Y₄PdPtAl₂ (Pmm2), 2 + 2 superlattice by r2SCAN meta-GGA → calculated density 6.253 g/cm3, mean nearest-neighbour distance 2.862 angstrom, lattice constant a 3.877 angstrom, cell parameter along the b axis 4.403 angstrom, lattice parameter c 22.13 angstrom, average nearest-neighbor distance around Pt (CN = 2) 2.674 angstrom
VCoSiGe (P2₁/m), 2 + 2 superlattice by HSE06 hybrid DFT → enthalpy of formation -0.18 eV/atom
CsKV₂N₄ (F-43m) by HSE06 hybrid DFT (remark: doubtful: two programs disagree under PBEsol) → enthalpy of formation -0.83 eV/atom
Zr2TaSb (P4/mmm) by r2SCAN meta-GGA → enthalpy of formation -0.39 eV/atom
FeCo2Ir2ZnGa2 (P4mm), 1 + 1 superlattice by r2SCAN meta-GGA → density of states within about 0.4 eV of the Fermi energy 0.401 states/eV per atom, spin polarisation of the electronic states near the Fermi level -22.97 %, Hill shear modulus 99.22 GPa, VRH-averaged elastic modulus E 257.0 GPa, highest zone-center phonon frequency of the computed cell 281.1 cm^-1, maximum local spin moment 3.119 Bohr magnetons
Co₂Ir₂Rh (P4/n), 2 + 2 superlattice by PBEsol+DMFT → maximum dynamically screened moment of a d shell in the paramagnetic state 0.818 Bohr magnetons, largest instantaneous d-shell magnetic moment 1.666 Bohr magnetons, quasiparticle mass enhancement 1.922
Mg₂Ga₂S₅, nanosheet, two layers, parallel, S over S by r²SCAN+D3(BJ) → valence band maximum below the vacuum level 5.74 eV
Sn₃Pb₃S₂Te₄ (Pm) by BEEF-vdW → average volume per atom 33.2 A^3/atom
ZrSnS₂TeSe (Cc), 1 + 1 superlattice by DFT (PBEsol) → calculated density 5.193 g/cm3, mean nearest-neighbour distance 2.608 angstrom, lattice constant a 10.45 angstrom, cell parameter along the b axis 11.16 angstrom, lattice parameter c 7.361 angstrom, angle β between the conventional lattice vectors a and c 134.2 °
Co₈NiPd (Pmmn), 2 + 2 superlattice by EAM (force field) → incompressibility 175 GPa
ZrNi₂Si₂ (I4/mmm) by r2SCAN meta-GGA → density of states within about 0.4 eV of the Fermi energy 0.567 states/eV per atom
IrCo₂Ni₂ (P4/n), 2 + 2 superlattice by DFT (PBEsol) → calculated density 12.77 g/cm3, mean nearest-neighbour distance 2.483 angstrom, lattice constant a 5.595 angstrom, lattice parameter c 7.103 angstrom, average nearest-neighbor distance around Ni (CN = 12) 2.510 angstrom, average nearest-neighbor distance around Co (CN = 12) 2.499 angstrom